Computed values

Compound  Space group  Case  Theory  Remark  Result  measured
intermetallic Hf2RuNi  P4/mmm, no. 123  -  PBEsol  -  heat of formation -0.6 eV/atom  -
Rh2CoPtAl4  P4/mmm  -  r2SCAN  -  average volume per atom 13 Å3/atom  -
In2AlGaS6 (indium aluminum gallium sulfide)  P-6m2, no. 187  -  HSE06@PBE  -  calculated VBM–CBM gap 1.3 eV  -
K4Sb2O5  Amm2, no. 38  -1.2% strain applied along the [001] axis  PBE  -  a-axis length 6.493 Å; unit-cell edge length b 3.893 Å; lattice parameter c 18.70 Å; crystal density 3.372 g/cm3; mean nearest-neighbour distance 2.248 Å; d_min(K–first shell) 2.667 Å  -
CaSnF6 (calcium tin fluoride)  R-3, no. 148  -  r2SCAN  -  me* 0.79 mₑ  -
GaIn2SbAs2  Imm2, no. 44  -  PBEsol  -  average volume per atom 28 Å3/atom  -
intermetallic WNb3  P4/mmm, no. 123  +0.8% equibiaxial strain in (100)  PBE  -  near-Fermi-level density of states (DOS, window half-width ≈ 0.2 eV) 1.079 states/eV per atom  -
α-manganese monotelluride  -  -1.5% strain applied along the [0001] axis  PBE  -  net magnetization 0.0 μB per atom  -
SnGeSb4Te8  P2/m, no. 10  +0.75% strain applied along the [100] axis  HSE06@PBE  -  calculated smallest valence-to-conduction band gap at the same k-point 0.332 eV  -
In4P3As  Cm, no. 8  +1% equibiaxial strain in (010)  HSE06@PBE  -  calculated VBM–CBM gap 0.9 eV  -
AlN  F-43m  -  PBE+D3(BJ)  doubtful: it includes the strain energy of another functional's geometry  total energy per atom referenced to the wurtzite (B4) structure 20.93 meV/atom  -
SrFeCO2  P4/mmm  -  revTPSS  -  near-Fermi-level density of states (DOS, window half-width ≈ 0.2 eV) 0.322 states/eV per atom; spin polarization P close to the Fermi level 5.04 %; maximum local spin moment 2.165 μB  -
orthorhombic dinickel silicide  -  -  BLYP  doubtful: it includes the strain energy of another functional's geometry  heat of formation -0.3 eV/atom  formation enthalpy -33.6 kcal/mol, or -0.486 eV/atom (δ, orthorhombic)
Sr2CuTl2O6 (strontium copper thallium oxide)  Cmce, no. 64  -0.8% strain applied along the [010] axis  MACE-MPA-0 (machine-learned potential)  -  strain energy 0.269 meV/atom; applied uniaxial stress (σ > 0 for tension) -0.714 GPa  -
B1 lead monoselenide  -  -  r2SCAN+rVV10  -  bulk elastic modulus 56 GPa  bulk modulus 47.7 GPa (cubic, from single-crystal elastic constants)
SrTl  Pm-3m  -  r2SCAN  -  near-Fermi-level density of states (DOS, window half-width ≈ 0.2 eV) 0.523 states/eV per atom; Fermi velocity averaged over the Fermi surface 8.712 10⁵ m/s  -